Relaxed structures from a DFT study of a C dangling bond (backed by three Si) near the interface of SiO2 on the polar faces of 4H-SiC (model 3)

They can include metastable forms and reference structures, such as a clean host or a free molecule. Learned potentials proposed many of the starting structures, and made any amorphous part.

A reaction's end (C91H9O62Si119, net moment 1 μB), relaxed in HSE06:
281
Lattice="11.0972 0 0 -0.4268 11.089 0 -0.2774 0.1456 26.3739" pbc="T T T"
C 4.118 4.493 0.611
C 3.273 7.488 0.592
C 8.03 0.789 0.681
C 5.026 1.527 0.711
C 10.126 3.013 0.738
C 7.133 3.767 0.683
C 5.506 9.647 0.69
C 0.035 0.054 0.759
C 1.956 2.179 0.755
C 9.291 5.97 0.8
C 6.308 6.711 0.771
C 0.331 8.175 0.803
C 8.511 8.979 0.824
C 2.409 10.411 0.841
C 1.162 5.22 0.941
Si 3.71 2.752 1.247
Si 9.769 1.264 1.286
Si 6.735 2.029 1.317
Si 8.847 4.245 1.329
Si 5.846 4.982 1.31
Si 2.883 5.747 1.278
Si 5.009 7.943 1.31
Si 4.184 10.885 1.292
Si 0.721 3.481 1.352
Si -0.119 6.468 1.385
Si 8.024 7.206 1.36
Si 2.027 8.658 1.383
Si 10.226 9.447 1.419
Si 7.174 10.183 1.375
Si 1.623 0.542 1.632
C 9.727 1.275 3.208
C 6.726 2.022 3.205
C 3.72 2.761 3.172
C 8.853 4.237 3.222
C 5.858 4.98 3.2
C 2.892 5.733 3.198
C 8.012 7.217 3.241
C 5.007 7.942 3.206
C 7.165 10.162 3.246
C 4.166 10.888 3.205
C 0.743 3.49 3.25
C -0.106 6.465 3.273
C 2.038 8.665 3.268
C 10.174 9.427 3.294
C 1.613 0.541 3.421
Si 8.438 2.509 3.842
Si 5.435 3.256 3.824
Si 2.458 4.001 3.836
Si 7.575 5.474 3.843
Si 4.588 6.217 3.843
Si 6.299 0.298 3.851
Si 3.343 1.048 3.892
Si 0.308 1.787 3.919
Si 10.563 4.735 3.868
Si 1.609 6.944 3.879
Si 9.719 7.7 3.893
Si 6.72 8.433 3.855
Si 3.741 9.169 3.867
Si 8.877 10.653 3.879
Si 0.766 9.884 3.953
C 6.3 0.293 5.743
C 8.436 2.511 5.738
C 5.442 3.256 5.722
C 2.462 4 5.737
C 7.577 5.475 5.737
C 4.589 6.217 5.736
C 6.72 8.428 5.746
C 3.329 1.045 5.776
C 0.319 1.785 5.794
C 10.572 4.739 5.76
C 1.611 6.951 5.769
C 9.717 7.697 5.779
C 3.739 9.173 5.76
C 0.76 9.899 5.824
C 8.868 10.647 5.769
Si 1.611 0.552 6.409
Si 9.711 1.284 6.388
Si 6.723 2.022 6.351
Si 3.741 2.774 6.372
Si 0.758 3.513 6.388
Si 8.863 4.243 6.359
Si 5.866 4.983 6.352
Si 2.888 5.721 6.378
Si -0.096 6.465 6.392
Si 8.006 7.2 6.371
Si 5.014 7.936 6.375
Si 2.041 8.668 6.414
Si 10.142 9.416 6.418
Si 7.155 10.148 6.373
Si 4.171 10.893 6.386
C 6.721 2.018 8.232
C 8.872 4.247 8.239
C 5.863 4.984 8.236
C 1.606 0.553 8.3
C 9.716 1.279 8.26
C 3.734 2.772 8.251
C 0.762 3.513 8.275
C 2.883 5.724 8.267
C -0.09 6.475 8.28
C 8.013 7.202 8.252
C 5.01 7.933 8.261
C 2.036 8.674 8.301
C 10.145 9.42 8.305
C 7.157 10.139 8.258
C 4.163 10.891 8.265
Si 7.156 3.752 8.833
Si 10.989 0.058 8.932
Si 8.008 0.781 8.861
Si 5.003 1.536 8.871
Si 2.041 2.283 8.92
Si 10.147 3.003 8.874
Si 4.152 4.488 8.888
Si 1.181 5.239 8.913
Si 9.3 5.979 8.88
Si 6.308 6.712 8.867
Si 3.307 7.438 8.924
Si 0.33 8.196 8.947
Si 8.443 8.915 8.921
Si 5.445 9.657 8.885
Si 2.458 10.401 8.918
C 8.002 0.769 10.73
C 7.161 3.755 10.694
C 6.317 6.715 10.742
C 10.982 0.067 10.84
C 4.992 1.535 10.752
C 2.045 2.29 10.825
C 10.148 2.992 10.75
C 4.143 4.49 10.778
C 1.175 5.243 10.809
C 9.318 5.984 10.762
C 3.297 7.434 10.831
C 8.455 8.905 10.832
C 5.441 9.65 10.767
C 2.454 10.407 10.81
C 0.336 8.212 10.864
Si 6.721 2.021 11.275
Si 8.88 4.247 11.302
Si 5.873 4.986 11.298
Si 1.605 0.561 11.435
Si 9.665 1.294 11.423
Si 0.738 3.518 11.407
Si 8.023 7.158 11.432
Si 5.022 7.919 11.386
Si 7.154 10.138 11.382
Si 4.171 10.892 11.388
Si 3.76 2.78 11.466
Si 2.871 5.703 11.473
Si -0.087 6.48 11.46
Si 2.049 8.699 11.491
Si 10.148 9.44 11.513
C 6.715 2 13.082
C 8.908 4.26 13.122
C 5.855 4.992 13.111
C 1.605 0.597 13.316
C 9.608 1.307 13.347
C 0.707 3.526 13.285
C 5.028 7.885 13.257
C 7.14 10.113 13.254
C 4.19 10.888 13.27
C 3.795 2.788 13.443
C 2.863 5.682 13.429
C -0.062 6.495 13.377
C 8.027 7.109 13.355
C 2.082 8.729 13.425
C 10.154 9.467 13.471
Si 6.325 0.337 13.764
Si 0.237 1.804 13.833
Si 8.281 2.661 13.846
Si 6.741 8.354 13.832
Si 3.36 1.03 13.911
Si 5.65 3.306 13.876
Si 10.512 4.768 13.879
Si 7.536 5.268 13.867
Si 4.632 6.143 13.854
Si 2.387 3.92 14.032
Si 1.65 7.004 14.03
Si 9.714 7.689 14.005
Si 3.858 9.166 13.957
Si 8.777 10.667 13.989
Si 0.807 10.002 14.061
C 7.163 3.735 15.088
O 6.451 0.559 15.378
O 0.086 1.878 15.443
O 3.419 0.85 15.533
O 10.206 4.843 15.508
O 4.853 5.936 15.463
H 9.695 7.66 15.487
O 6.711 8.251 15.456
O 4.236 9.142 15.585
O 8.458 10.681 15.622
O 2.045 3.643 15.662
O 1.77 7.205 15.667
O 1.01 10.257 15.705
H 7.166 3.729 16.172
Si 7.11 11.101 16.44
Si 1.007 2.66 16.507
Si 5.557 8.74 16.478
Si 2.391 0.181 16.585
Si 10.511 4.897 17.093
Si 4.711 6.043 17.058
Si 1.863 6.766 17.221
O 1.697 1.461 17.323
O 6.304 9.945 17.262
O 7.905 1.196 17.454
O -0.002 3.442 17.498
O 0.591 5.881 17.492
O 3.177 5.885 17.478
O 5.222 7.525 17.488
O 5.502 4.85 17.78
O 2.711 10.547 17.807
O 9.325 5.512 18.013
O 1.827 7.858 18.412
Si 7.603 1.659 18.948
O 7.043 3.173 18.994
Si 5.732 4.098 19.189
Si 9.631 6.279 19.437
O 10.517 7.653 19.429
Si 2.581 10.543 19.419
O 4.477 3.175 19.625
O 6.525 0.685 19.676
Si 0.919 8.225 19.715
O 8.997 1.577 19.767
O 1.162 9.835 19.831
O 3.834 9.63 19.909
O 8.185 6.691 20.007
O 3.064 0.948 20.058
O 5.996 5.224 20.312
O 10.42 5.172 20.334
O 5.882 7.878 20.484
Si 3.848 2.187 20.755
Si 6.773 6.562 20.768
Si 4.785 8.942 21.02
O 1.375 7.633 21.163
Si 6.279 0.606 21.287
Si 9.06 1.665 21.372
O 5.026 1.544 21.664
O 2.924 3.063 21.742
O 5.591 10.164 21.733
O 9.449 3.156 21.794
Si 10.356 4.482 21.791
O 10.117 0.63 22.006
O 7.604 1.239 21.966
O 3.831 8.134 22.03
O 2.798 5.71 22.099
Si 2.485 7.289 22.292
O 0.697 4.16 22.42
O 7.082 6.392 22.352
Si 2.297 4.262 22.618
O 9.592 5.532 22.728
O 8.764 9.622 23.282
Si 8.226 5.987 23.407
Si 9.503 11.052 23.457
O 2.042 7.626 23.847
O -0.126 11.043 24.128
O 2.71 4.18 24.197
O 8.659 7.26 24.282
Si 8.073 8.727 24.436
O 9.02 0.816 24.473
O 7.738 4.915 24.483
H 0.013 5.956 24.542
O 6.468 8.628 24.547
O 5.267 4.114 24.627
O 7.149 2.431 24.678
O 3.978 9.105 24.699
O 5.955 11.107 24.687
O 4.069 6.396 24.77
Si 3.905 4.814 25.113
H 0.298 5.572 25.115
Si 3.175 7.731 25.052
Si 7.59 0.993 25.203
Si 6.75 3.876 25.203
Si 5.394 9.675 25.211
Si 0.822 0.395 25.58
O 1.366 1.964 25.731
O 8.564 9.395 25.814
O 1.742 10.552 25.808
H 4.754 1.655 25.987
H 9.885 3.181 26.015
H 9.046 6.136 26.085
H 6.051 6.858 26.051
H 0.048 8.329 26.081

A reaction's end (C91H9O62Si119, net moment 1 μB), relaxed in HSE06:
281
Lattice="11.0972 0 0 -0.4268 11.089 0 -0.2774 0.1456 26.3739" pbc="T T T"
C 4.115 4.494 0.617
C 3.272 7.484 0.595
C 8.031 0.789 0.683
C 5.025 1.526 0.713
C 10.128 3.013 0.743
C 7.13 3.765 0.686
C 5.506 9.647 0.692
C 0.035 0.054 0.76
C 1.954 2.181 0.761
C 1.154 5.216 0.772
C 9.294 5.968 0.8
C 6.309 6.71 0.772
C 0.332 8.172 0.806
C 8.511 8.978 0.824
C 2.409 10.411 0.842
Si 3.71 2.751 1.25
Si 9.77 1.264 1.288
Si 6.734 2.027 1.32
Si 8.845 4.243 1.33
Si 5.843 4.982 1.313
Si 2.864 5.74 1.28
Si 5.009 7.941 1.311
Si 4.184 10.885 1.294
Si 0.724 3.495 1.356
Si -0.107 6.454 1.381
Si 8.026 7.204 1.358
Si 2.028 8.658 1.382
Si 10.227 9.445 1.419
Si 7.175 10.182 1.376
Si 1.623 0.543 1.633
C 9.728 1.275 3.209
C 6.726 2.021 3.207
C 3.72 2.76 3.174
C 0.745 3.496 3.244
C 8.852 4.236 3.223
C 5.856 4.979 3.201
C 2.884 5.731 3.188
C 8.014 7.215 3.24
C 5.007 7.941 3.206
C 7.165 10.161 3.247
C 4.166 10.887 3.206
C -0.1 6.459 3.262
C 2.039 8.665 3.268
C 10.175 9.425 3.293
C 1.612 0.542 3.422
Si 8.437 2.508 3.842
Si 5.434 3.255 3.825
Si 2.457 4.001 3.836
Si 7.574 5.474 3.843
Si 4.582 6.215 3.838
Si 6.299 0.297 3.852
Si 3.343 1.047 3.893
Si 0.309 1.791 3.915
Si 10.562 4.735 3.868
Si 1.609 6.943 3.878
Si 9.724 7.695 3.887
Si 6.721 8.431 3.854
Si 3.741 9.168 3.868
Si 8.878 10.651 3.879
Si 0.766 9.884 3.952
C 6.3 0.292 5.744
C 8.436 2.511 5.739
C 5.441 3.255 5.723
C 2.462 4 5.737
C 7.577 5.474 5.737
C 4.586 6.216 5.733
C 6.72 8.427 5.745
C 3.329 1.044 5.777
C 0.32 1.786 5.792
C 10.571 4.739 5.759
C 1.611 6.95 5.768
C 9.719 7.694 5.774
C 3.739 9.172 5.761
C 0.761 9.899 5.823
C 8.868 10.646 5.769
Si 1.611 0.552 6.408
Si 9.712 1.283 6.387
Si 6.723 2.021 6.351
Si 3.741 2.773 6.372
Si 0.757 3.513 6.388
Si 8.863 4.242 6.359
Si 5.865 4.983 6.351
Si 2.887 5.72 6.378
Si -0.096 6.464 6.391
Si 8.007 7.199 6.37
Si 5.013 7.935 6.374
Si 2.041 8.668 6.414
Si 10.143 9.414 6.416
Si 7.156 10.147 6.373
Si 4.171 10.893 6.386
C 6.721 2.017 8.232
C 8.872 4.247 8.238
C 5.862 4.984 8.236
C 1.605 0.553 8.3
C 9.716 1.279 8.26
C 3.733 2.772 8.251
C 0.762 3.513 8.275
C 2.883 5.723 8.267
C -0.09 6.475 8.28
C 8.014 7.202 8.251
C 5.01 7.932 8.261
C 2.036 8.674 8.301
C 10.145 9.419 8.304
C 7.157 10.139 8.258
C 4.163 10.89 8.266
Si 7.156 3.752 8.833
Si 10.989 0.057 8.931
Si 8.008 0.781 8.861
Si 5.003 1.535 8.871
Si 2.041 2.282 8.92
Si 10.147 3.002 8.874
Si 4.152 4.488 8.887
Si 1.181 5.239 8.913
Si 9.3 5.979 8.88
Si 6.308 6.711 8.866
Si 3.306 7.437 8.923
Si 0.33 8.196 8.947
Si 8.443 8.914 8.921
Si 5.445 9.656 8.884
Si 2.458 10.401 8.918
C 8.002 0.768 10.73
C 7.161 3.754 10.694
C 6.317 6.715 10.741
C 10.982 0.066 10.839
C 4.992 1.535 10.752
C 2.044 2.29 10.825
C 10.148 2.992 10.75
C 4.143 4.49 10.778
C 1.175 5.243 10.81
C 9.318 5.984 10.762
C 3.297 7.433 10.83
C 8.455 8.904 10.831
C 5.441 9.65 10.767
C 2.454 10.407 10.81
C 0.336 8.211 10.864
Si 6.721 2.021 11.275
Si 8.88 4.247 11.302
Si 5.873 4.986 11.298
Si 1.605 0.561 11.435
Si 9.665 1.294 11.423
Si 0.738 3.518 11.407
Si 8.023 7.158 11.431
Si 5.022 7.918 11.385
Si 7.154 10.138 11.382
Si 4.17 10.892 11.388
Si 3.76 2.78 11.466
Si 2.87 5.703 11.472
Si -0.087 6.48 11.46
Si 2.049 8.699 11.491
Si 10.148 9.439 11.513
C 6.715 2 13.082
C 8.908 4.259 13.122
C 5.855 4.992 13.111
C 1.605 0.597 13.317
C 9.608 1.307 13.347
C 0.707 3.526 13.285
C 5.028 7.884 13.257
C 7.14 10.113 13.254
C 4.19 10.888 13.27
C 3.795 2.788 13.443
C 2.863 5.682 13.429
C -0.062 6.495 13.377
C 8.027 7.109 13.354
C 2.082 8.729 13.425
C 10.154 9.467 13.471
Si 6.325 0.337 13.763
Si 0.237 1.803 13.833
Si 8.28 2.661 13.846
Si 6.741 8.354 13.832
Si 3.36 1.03 13.912
Si 5.65 3.306 13.875
Si 10.512 4.768 13.881
Si 7.535 5.268 13.866
Si 4.632 6.142 13.853
Si 2.387 3.919 14.032
Si 1.65 7.004 14.03
Si 9.713 7.689 14.005
Si 3.858 9.165 13.957
Si 8.776 10.667 13.99
Si 0.807 10.001 14.062
C 7.162 3.735 15.088
O 6.45 0.558 15.377
O 0.086 1.879 15.444
O 3.419 0.85 15.534
O 10.207 4.844 15.511
O 4.852 5.936 15.462
H 9.694 7.66 15.487
O 6.712 8.251 15.455
O 4.235 9.141 15.586
O 8.457 10.682 15.623
O 2.046 3.644 15.662
O 1.769 7.206 15.667
O 1.011 10.256 15.706
H 7.165 3.729 16.172
Si 7.109 11.101 16.44
Si 1.008 2.66 16.507
Si 5.557 8.739 16.478
Si 2.392 0.181 16.586
Si 10.513 4.897 17.095
Si 4.71 6.043 17.057
Si 1.863 6.768 17.221
O 1.698 1.461 17.323
O 6.304 9.945 17.262
O 7.901 1.196 17.455
O 0.001 3.443 17.499
O 0.591 5.883 17.494
O 3.177 5.887 17.479
O 5.223 7.524 17.488
O 5.498 4.846 17.778
O 2.711 10.55 17.809
O 9.328 5.509 18.02
O 1.828 7.86 18.412
Si 7.6 1.66 18.949
O 7.038 3.172 18.997
Si 5.728 4.099 19.189
Si 9.632 6.282 19.442
O 10.52 7.654 19.432
Si 2.58 10.546 19.422
O 4.472 3.18 19.632
O 6.522 0.686 19.678
Si 0.921 8.226 19.716
O 8.995 1.577 19.766
O 1.162 9.836 19.834
O 3.834 9.634 19.913
O 8.185 6.697 20.006
O 3.062 0.951 20.061
O 5.995 5.229 20.308
O 10.417 5.181 20.35
O 5.883 7.884 20.482
Si 3.845 2.19 20.761
Si 6.772 6.566 20.765
Si 4.786 8.946 21.022
O 1.381 7.634 21.164
Si 6.279 0.609 21.289
Si 9.061 1.664 21.371
O 5.025 1.547 21.667
O 5.59 10.167 21.736
O 2.92 3.061 21.753
O 9.457 3.153 21.793
Si 10.353 4.484 21.803
O 10.117 0.627 22.004
O 7.604 1.243 21.966
O 3.835 8.134 22.032
O 2.805 5.708 22.095
O 7.08 6.392 22.347
Si 2.491 7.286 22.291
O 0.695 4.172 22.438
Si 2.296 4.266 22.623
O 9.585 5.518 22.753
O 8.768 9.622 23.281
Si 8.214 5.988 23.412
Si 9.505 11.053 23.457
O 2.05 7.615 23.851
O -0.125 11.049 24.128
O 2.698 4.197 24.207
O 8.648 7.263 24.283
Si 8.07 8.732 24.436
O 9.019 0.814 24.472
O 7.714 4.927 24.492
O 6.465 8.637 24.544
O 5.255 4.094 24.633
H 0.02 6.339 24.556
O 7.159 2.435 24.678
O 3.976 9.106 24.702
O 5.951 11.114 24.69
O 4.081 6.394 24.774
Si 3.905 4.813 25.121
Si 3.183 7.728 25.058
Si 7.591 0.994 25.205
Si 6.742 3.873 25.208
Si 5.391 9.68 25.213
Si 0.822 0.401 25.581
O 1.362 1.97 25.734
O 8.564 9.397 25.814
O 1.743 10.559 25.809
H 4.754 1.654 25.989
H 9.889 3.181 26.02
H 0.821 5.352 26.047
H 9.048 6.133 26.085
H 6.051 6.857 26.052
H 0.052 8.328 26.083

A reaction's end (C91H7O62Si119, net moment 1 μB), relaxed in HSE06:
279
Lattice="11.0972 0 0 -0.4268 11.089 0 -0.2774 0.1456 26.3739" pbc="T T T"
C 4.117 4.495 0.609
C 3.271 7.488 0.591
C 8.028 0.79 0.679
C 5.024 1.527 0.708
C 1.955 2.18 0.749
C 10.123 3.013 0.732
C 7.13 3.767 0.683
C 5.504 9.647 0.686
C 0.034 0.056 0.756
C 9.289 5.971 0.794
C 6.306 6.712 0.768
C 0.329 8.178 0.796
C 8.508 8.982 0.82
C 2.408 10.412 0.837
C 1.158 5.223 0.918
Si 3.709 2.752 1.244
Si 9.767 1.265 1.282
Si 6.733 2.029 1.316
Si 0.72 3.484 1.341
Si 8.845 4.245 1.326
Si 5.844 4.983 1.308
Si 2.88 5.747 1.272
Si 5.007 7.944 1.307
Si 4.182 10.886 1.288
Si -0.12 6.469 1.374
Si 8.023 7.207 1.354
Si 2.025 8.659 1.379
Si 10.224 9.449 1.414
Si 7.171 10.184 1.373
Si 1.622 0.544 1.628
C 9.726 1.276 3.204
C 6.724 2.023 3.203
C 3.719 2.762 3.168
C 0.742 3.493 3.241
C 8.852 4.238 3.218
C 5.856 4.981 3.198
C 2.889 5.733 3.192
C 8.012 7.218 3.236
C 5.006 7.943 3.203
C 7.163 10.163 3.244
C 4.165 10.888 3.202
C -0.106 6.466 3.264
C 2.037 8.666 3.264
C 10.173 9.428 3.289
C 1.611 0.542 3.417
Si 6.298 0.299 3.849
Si 8.436 2.51 3.838
Si 5.433 3.257 3.821
Si 2.456 4.002 3.83
Si 7.574 5.476 3.839
Si 4.586 6.218 3.839
Si 3.342 1.049 3.888
Si 0.307 1.789 3.913
Si 10.562 4.737 3.862
Si 1.608 6.945 3.874
Si 9.719 7.701 3.887
Si 6.719 8.434 3.851
Si 3.74 9.169 3.864
Si 0.765 9.885 3.948
Si 8.876 10.654 3.876
C 6.299 0.294 5.74
C 8.436 2.512 5.735
C 5.441 3.256 5.719
C 2.461 4.001 5.733
C 7.577 5.476 5.734
C 4.587 6.218 5.732
C 6.719 8.428 5.743
C 3.328 1.046 5.772
C 0.319 1.786 5.79
C 10.571 4.74 5.755
C 1.61 6.951 5.764
C 9.717 7.697 5.774
C 3.738 9.174 5.757
C 0.76 9.9 5.82
C 8.867 10.648 5.765
Si 6.722 2.022 6.348
Si 5.865 4.983 6.349
Si 1.61 0.553 6.405
Si 9.711 1.284 6.384
Si 3.74 2.774 6.368
Si 0.757 3.514 6.384
Si 8.863 4.243 6.355
Si 2.887 5.721 6.375
Si -0.097 6.465 6.388
Si 8.005 7.201 6.368
Si 5.013 7.937 6.372
Si 2.04 8.669 6.41
Si 10.142 9.416 6.414
Si 7.155 10.149 6.37
Si 4.171 10.894 6.383
C 6.721 2.018 8.229
C 3.733 2.773 8.248
C 8.872 4.248 8.235
C 5.862 4.985 8.233
C 8.013 7.203 8.249
C 1.605 0.554 8.297
C 9.716 1.28 8.257
C 0.762 3.514 8.272
C 2.883 5.724 8.264
C -0.09 6.476 8.276
C 5.009 7.933 8.258
C 2.036 8.675 8.297
C 10.145 9.42 8.302
C 7.157 10.14 8.255
C 4.163 10.891 8.262
Si 7.156 3.753 8.83
Si 10.989 0.058 8.929
Si 8.008 0.782 8.858
Si 5.003 1.536 8.868
Si 2.041 2.283 8.917
Si 10.147 3.003 8.871
Si 4.152 4.489 8.885
Si 1.181 5.24 8.91
Si 9.3 5.979 8.877
Si 6.308 6.712 8.864
Si 3.306 7.438 8.921
Si 0.33 8.196 8.944
Si 8.443 8.915 8.918
Si 5.445 9.657 8.882
Si 2.458 10.402 8.915
C 8.002 0.769 10.728
C 4.993 1.536 10.749
C 10.148 2.993 10.747
C 7.161 3.755 10.691
C 6.317 6.716 10.739
C -0.115 0.067 10.837
C 2.045 2.291 10.822
C 4.144 4.49 10.775
C 1.176 5.244 10.807
C 9.319 5.985 10.759
C 3.298 7.434 10.828
C 8.455 8.905 10.829
C 5.442 9.65 10.764
C 2.455 10.407 10.807
C 0.336 8.212 10.862
Si 6.721 2.022 11.272
Si 8.881 4.248 11.3
Si 5.873 4.986 11.296
Si 1.606 0.562 11.433
Si 9.665 1.294 11.421
Si 0.738 3.518 11.405
Si 8.023 7.159 11.429
Si 5.023 7.919 11.383
Si 7.154 10.139 11.38
Si 4.171 10.893 11.385
Si 3.761 2.781 11.463
Si 2.871 5.704 11.471
Si -0.086 6.48 11.458
Si 2.05 8.699 11.488
Si 10.149 9.44 11.51
C 6.716 2.001 13.079
C 8.909 4.26 13.12
C 5.856 4.992 13.109
C 1.607 0.597 13.314
C 9.609 1.308 13.344
C 0.708 3.526 13.283
C 5.029 7.885 13.255
C 7.141 10.113 13.252
C 4.192 10.888 13.268
C 3.796 2.788 13.441
C 2.864 5.682 13.428
C -0.061 6.495 13.376
C 8.028 7.109 13.352
C 2.083 8.729 13.422
C 10.156 9.467 13.468
Si 6.327 0.338 13.762
Si 0.238 1.803 13.831
Si 8.281 2.661 13.843
Si 6.742 8.354 13.83
Si 3.361 1.03 13.91
Si 5.651 3.306 13.873
Si 10.513 4.768 13.88
Si 7.536 5.268 13.864
Si 4.633 6.143 13.853
Si 2.389 3.919 14.03
Si 1.651 7.004 14.029
Si 9.714 7.689 14.003
Si 3.859 9.166 13.954
Si 8.778 10.667 13.987
Si 0.808 10.001 14.059
C 7.163 3.735 15.086
O 6.456 0.561 15.376
O 0.089 1.877 15.441
O 3.421 0.848 15.531
O 10.207 4.841 15.51
O 4.856 5.937 15.462
H 9.695 7.66 15.485
O 6.712 8.251 15.453
O 4.237 9.143 15.583
O 8.46 10.68 15.62
O 2.048 3.641 15.66
O 1.771 7.206 15.666
O 1.013 10.255 15.703
H 7.166 3.729 16.17
Si 7.114 11.101 16.439
Si 1.012 2.657 16.505
Si 5.558 8.741 16.475
Si 2.395 0.178 16.584
Si 10.515 4.893 17.094
Si 4.713 6.045 17.057
Si 1.865 6.766 17.22
O 1.701 1.458 17.321
O 6.306 9.946 17.259
O 7.914 1.191 17.457
O 0.004 3.439 17.498
O 0.593 5.879 17.49
O 3.179 5.885 17.475
O 5.223 7.528 17.487
O 5.505 4.855 17.785
O 2.714 10.544 17.806
O 9.332 5.5 18.023
O 1.829 7.855 18.414
Si 7.607 1.659 18.949
O 7.04 3.169 18.988
Si 5.733 4.097 19.19
Si 9.63 6.278 19.443
O 10.518 7.65 19.427
Si 2.584 10.538 19.419
O 4.477 3.173 19.623
O 6.534 0.679 19.677
Si 0.919 8.222 19.716
O 8.999 1.591 19.773
O 1.163 9.832 19.831
O 3.835 9.623 19.912
O 8.18 6.699 19.995
O 3.068 0.944 20.057
O 6.003 5.216 20.32
O 10.407 5.183 20.364
O 5.876 7.865 20.506
Si 3.852 2.184 20.754
Si 6.78 6.555 20.774
Si 4.779 8.936 21.03
O 1.369 7.631 21.166
Si 6.283 0.601 21.287
Si 9.058 1.675 21.379
O 5.03 1.54 21.66
O 2.934 3.059 21.745
O 5.589 10.159 21.736
O 9.436 3.168 21.81
Si 10.359 4.484 21.818
O 10.119 0.641 22.008
O 7.605 1.236 21.969
O 3.817 8.136 22.04
O 2.794 5.706 22.098
Si 2.474 7.283 22.297
O 0.703 4.139 22.426
O 7.119 6.377 22.35
Si 2.301 4.257 22.62
O 9.637 5.527 22.794
O 8.758 9.627 23.277
Si 8.25 5.987 23.425
Si 9.5 11.056 23.455
O 2.028 7.608 23.857
O -0.129 11.04 24.126
O 2.71 4.183 24.2
O 8.661 7.269 24.297
Si 8.068 8.734 24.434
O 9.018 0.819 24.472
O 7.741 4.919 24.496
O 6.462 8.63 24.539
O 5.268 4.117 24.625
O 7.146 2.432 24.676
O 3.97 9.104 24.697
O 5.951 11.108 24.685
O 4.072 6.398 24.769
Si 3.906 4.816 25.112
Si 3.171 7.728 25.053
Si 7.587 0.993 25.201
Si 6.749 3.877 25.204
Si 5.388 9.675 25.206
Si 0.821 0.396 25.576
O 1.367 1.963 25.726
O 8.552 9.409 25.811
O 1.74 10.552 25.805
H 4.754 1.656 25.984
H 9.88 3.181 26.009
H 6.048 6.859 26.048
H 9.042 6.136 26.079
H 0.049 8.336 26.073
